Computed values

A neutral missing silicon atom (site 3 of 4) in ordered Sn$_{0.2}$Si$_{0.8}$C in P3m1 (30-atom cell) was studied in HSEsol (remark: doubtful: the moment doesn't fit the electron count, so bands are partly filled on this k-mesh), where its computed widest gap in the density of states around E$_F$ equals 0.442 eV, its computed energy gap between occupied and unoccupied states equals 0.000 eV, its total magnetic moment per cell equals 0.667 μB and its highest spin magnetic moment among all atomic sites equals 0.084 μB.